Simulation summary

## RaBe2S3 (Cmcm)
DFT-r2SCAN results
net magnetization: 0.00 μB/atom

## Nd<sub>3</sub>Bi<sub>7</sub> intermetallic (Cmmm)
r2SCAN+rVV10 results
remark: 4f moments left out
net magnetization: 0.00 μB/atom

## Y<sub>2</sub>Se<sub>2</sub>S (Immm)
r2SCAN+rVV10 results
net magnetization: 0.00 μB/atom

## Li3Sr3H7I2 (P4mm)
DFT-PBEsol results
net magnetization: 0.00 μB/atom

## lead dysprosium tantalum oxide (Pb<sub>2</sub>DyTaO<sub>6</sub>) (Pnma)
DFT-r2SCAN results
remark: 4f moments left out
net magnetization: 0.00 μB/atom

## cesium beryllium iodide (Cs<sub>3</sub>BeI<sub>5</sub>) (I4/mcm)
r2SCAN+rVV10 results
net magnetization: 0.00 μB/atom

## barium platinum arsenide (BaPtAs) (P2<sub>1</sub>3)
DFT-r2SCAN results
net magnetization: 0.00 μB/atom

## lithium magnesium cadmium antimonide (Li<sub>2</sub>MgCdSb<sub>2</sub>) (I-42d)
rev-vdW-DF2 results
net magnetization: 0.00 μB/atom

## CsInSiO4 (Pna21)
r2SCAN+rVV10 results
net magnetization: 0.00 μB/atom

## Ca<sub>2</sub>MgPt<sub>3</sub> intermetallic (R-3m)
DFT-r2SCAN results
net magnetization: 0.00 μB/atom

## LiHg2Zn (Cmcm)
DFT-r2SCAN results
net magnetization: 0.00 μB/atom

## MgUB<sub>2</sub>O<sub>7</sub> (Pbcm)
DFT-r2SCAN results
net magnetization: 0.00 μB/atom

## sodium iridium oxide (NaIr<sub>2</sub>O<sub>6</sub>) (P-31m)
DFT-PBEsol results
net magnetization: 0.00 μB/atom

## lead oxide (Pb<sub>2</sub>O<sub>3</sub>) (R-3)
DFT-r2SCAN results
net magnetization: 0.00 μB/atom

## SrGeP<sub>2</sub> (I-42d)
DFT-r2SCAN results
net magnetization: 0.00 μB/atom

## calcium bismuth mercury fluoride (CaBiHg<sub>2</sub>F<sub>7</sub>) (P1)
DFT-r2SCAN results
net magnetization: 0.00 μB/atom

## SnGe<sub>2</sub>S<sub>3</sub> (P3m1)
DFT-r2SCAN results
net magnetization: 0.00 μB/atom

## PrRh2Hg2Tl5 (No. 38)
r2SCAN+rVV10 results
remark: 4f moments left out; the magnetic order is undecided
net magnetization: 0.04 μB/atom

## BaGeAs<sub>2</sub> (I-42d)
r2SCAN+rVV10 results
net magnetization: 0.00 μB/atom

## Ca3CdBr8 (R-3m)
r2SCAN+rVV10 results
net magnetization: 0.00 μB/atom

## NaHoIn<sub>6</sub> intermetallic (P4/mmm)
DFT-r2SCAN results
remark: 4f moments left out
net magnetization: 0.00 μB/atom

## Dy3Sc2S6 (C2/m)
DFT-PBEsol results
remark: 4f moments left out
net magnetization: 0.00 μB/atom

## palladium iridium telluride (Pd<sub>2</sub>IrTe<sub>4</sub>) (P2/m)
r2SCAN+rVV10 results
net magnetization: 0.00 μB/atom

## Na<sub>2</sub>AsS<sub>2</sub>Cl (Pc)
rev-vdW-DF2 results
net magnetization: 0.00 μB/atom

## strontium ruthenium phosphide (SrRu<sub>2</sub>P<sub>2</sub>) (I4/mmm)
r2SCAN+rVV10 results
net magnetization: 0.00 μB/atom

## KSb3O4Br2 (Amm2)
DFT-r2SCAN results
net magnetization: 0.00 μB/atom

## spinel Y<sub>2</sub>ZnSe<sub>4</sub>
r2SCAN+rVV10 results
net magnetization: 0.00 μB/atom

## rhenium technetium phosphide (ReTcP) (Pnma)
DFT-r2SCAN results
net magnetization: 0.00 μB/atom

## NdAlO3 (R-3c)
DFT-r2SCAN results
remark: 4f moments left out
net magnetization: 0.00 μB/atom

## yttrium platinum phosphide (YPtP) (P-6m2)
DFT-HSE06 results
net magnetization: 0.00 μB/atom

## 1T-NbS2 (P-3m1)
optB86b-vdW results
net magnetization: 0.00 μB/atom

## Cs2(N3)Cl (I4/mmm)
DFT-r2SCAN results
net magnetization: 0.00 μB/atom